formula, system, method, remark, result
amorphous HfO2 with 6.7 OH per nm², "reaction MoCl5 → MoCl4* + Cl* at a full inhibitor layer of bis(dimethylamino)dimethylsilane (bound by SiMe2(NMe2)2 + H* → SiC4H12N* + C2H7N; 1.7 per nm²), less one molecule per cell,, 1.19 nm² cell", HSE06-D3(BJ)//r²SCAN+rVV10, not checked against measurements; in the adsorbed product the ligand only bridges to the surface; one patch of a glass that a learned potential made, ΔE_rxn (separated reactants → adsorbed products) -2.39 eV
amorphous SiO2 with 4.1 OH per nm², "reaction O-H* + SiH2I2 → O-SiH2I* + HI at a full inhibitor layer of (dimethylamino)trimethylsilane (bound by SiMe3(NMe2) + H* → SiC3H9* + C2H7N; 2.8 per nm²), less one molecule per cell,, 1.45 nm² cell", HSE06-D3(BJ)//r²SCAN+rVV10, not checked against measurements; one patch of a glass that a learned potential made; the slab has a lower form, "ΔE_rxn (separated reactants → adsorbed products) -0.53 eV; reaction energy including product desorption, relative to the separated reactants -0.29 eV"